Computed values

When hexagonal Ba2Sr3InAl5 (P-6m2, no. 187) is calculated with r²SCAN, the average atomic basin volume of barium from Bader analysis is 32.2 Å^3, the average atomic basin volume of strontium from Bader analysis is 22.2 Å^3, the average atomic basin volume of indium from Bader analysis is 60.4 Å^3 and the average atomic basin volume of aluminum from Bader analysis is 29.1 Å^3.

When tetragonal RbMg4Sb2As (P4/mmm, no. 123) is calculated with r²SCAN+rVV10, the energy separation between the two highest valence bands is 0.03 eV.

When C16H16BrNO5 (P21) is calculated with HSE06, the calculated E_gap is 4.20 eV.

We ran HSE06 on C8H7ClO2 (P21/c) and found that its calculated minimum direct band gap is 5.28 eV and its calculated electronic band gap Eg with SOC included is 5.28 eV.

When cubic RaNp2N4 (Fd-3m, no. 227) is calculated with r²SCAN, the net magnetization is 0.57 μB/atom.

We ran r²SCAN+U on monoclinic Ba3MnMo2O9 (C2, no. 5) and found that its elastic constant C44 is 67.5 GPa, its elastic constant C55 is 63.7 GPa, its elastic constant C66 is 71.2 GPa, its elastic constant C15 is 9.1 GPa, its elastic constant C25 is -7.1 GPa and its elastic constant C35 is 3.1 GPa.

We ran r²SCAN on monoclinic Y6P3TeS2 (C2/m, no. 12) and found that its elastic constant C44 is 84.8 GPa, its elastic constant C55 is 48.9 GPa, its elastic constant C66 is 43.4 GPa, its elastic constant C15 is 21.3 GPa, its elastic constant C25 is -9.3 GPa and its elastic constant C35 is -7.1 GPa.

When tetragonal La2Mg2Rh4B (I4/mmm, no. 139) is calculated with r²SCAN, the imaginary dielectric function ε2 (interband only) at 3 eV is 12 and the imaginary dielectric function ε2 (interband only) at 5 eV is 8.6.

When Rb2KCaBr5 (Immm) is calculated with r²SCAN+rVV10 shifted to the HSE06 gap, the index of refraction for a-polarized light (589 nm) is 1.66, the refractive index along the b axis at 589 nm is 1.65 and the c-axis refractive index at 589 nm is 1.66.

We ran r²SCAN+rVV10 on monoclinic Ba2GaSbAs (P21/m, no. 11) and found that its EFG Vzz (Ga) is -6.29 ×10²¹ V/m², its EFG asymmetry (Ga) is 0.19, its modulus of the gallium nuclear quadrupole coupling e²Qq/h is 26.0 MHz, its max. NQR freq. (Ga) is 13.1 MHz, its EFG Vzz (Sb) is -19.5 ×10²¹ V/m² and its EFG asymmetry (Sb) is 0.95.

We ran r²SCAN on the 119Sn Mössbauer spectrum of La6SnBi (P4/mmm) and found that its Sn isomer shift δ (vs. CaSnO3 or SnO2) is 1.76 mm/s, its Sn quadrupole splitting is 0.02 mm/s, its EFG Vzz (Sn) is -0.191 ×10²¹ V/m² and its EFG asymmetry (Sn) is 0.00.

When orthorhombic C4H5BK2O7 (P212121, no. 19) is calculated with r²SCAN+SOC, the spin splitting of the valence band is 0.00 meV and the CB spin splitting is 0.00 meV.

We ran r²SCAN on tetragonal HfNb2Ga4 (I4/mmm, no. 139) and found that its ε′(633 nm) is 3.3 and its absorptive part ε2 of the complex permittivity for 633 nm light is 19.

When rhombohedral Ba2Pd7 (R-3m, no. 166) is calculated with r²SCAN, the mean atoms-in-molecules (AIM) charge on Ba is 1.24 e and the mean atoms-in-molecules (AIM) charge on Pd is -0.36 e.

When ScHf3Sn2C2 (P3m1) is calculated with r²SCAN, the density of states at the Fermi energy is 0.33 per eV per atom.

We ran r²SCAN+SOC on cubic GeF4 (I-43m, no. 217) and found that its r²SCAN bandgap including SOC is 6.36 eV.

When monoclinic Zr4BTe4 (C2/m, no. 12) is calculated with r²SCAN, the closest Zr–B contact distance is 2.37 Å and the closest Zr–Te contact distance is 2.89 Å.

We ran r²SCAN+rVV10 shifted to the HSE06 gap on monoclinic C5H10N2O (Cc, no. 9) and found that its direct-transition absorption onset at α = 1 × 10⁴ cm⁻¹ is 5.81 eV, its calculated onset energy in excess of the band gap Eg is 0.28 eV, its direct-transition absorption onset at α = 10 × 10⁴ cm⁻¹ is 5.81 eV, its absorption coefficient at 589 nm from direct transitions is 0.00 per μm and its maximum theoretical PV efficiency for a 0.5-micrometer-thick absorber (direct absorption only) is 0.0 %.

We ran r²SCAN+rVV10 on EuTc2O8 (P-3m1) and found that its per-atom electron population of the occupied O(2p) states is 4.6 and its normalized first moment of the occupied O 2p projected density of states about EF is -5.04 eV.

We ran r²SCAN on trigonal HfTi3C2S2 (P3m1, no. 156) and found that its dip position in the reflection spectrum is 420 nm and its reflectance at the dip is 32 %.

We ran r²SCAN on ScPtCu2 (I4/mmm) and found that its heat of formation is -0.62 eV/atom.

When Pd9AuBi2 (P4/mmm) is calculated with r²SCAN, the per-atom electron population of the occupied Pd(4d) states is 9.4, the normalized first moment of the occupied Pd 4d projected density of states about EF is -2.41 eV, the per-atom electron population of the occupied Au(5d) states is 9.7, the normalized first moment of the occupied Au 5d projected density of states about EF is -3.83 eV, the per-atom electron population of the occupied Bi(6s) states is 1.7 and the normalized first moment of the occupied Bi 6s projected density of states about EF is -11.15 eV.

We ran r²SCAN on Pd2GaBi (Pmmn) and found that its ħω_p is 5.79 eV, its √⟨v_F²⟩ is 8.18 ×10⁵ m/s, its ρ0 × λ is 12.4 ×10⁻¹⁶ Ω m², its lowest plasma frequency ωp is 4.99 eV, its Drude plasma energy (maximum over directions) is 6.46 eV and its best-axis ρλ is 9.97 ×10⁻¹⁶ Ω m².

When tetragonal NiCrN2 (I-42d, no. 122) is calculated with r²SCAN, the heat of formation is -0.33 eV/atom.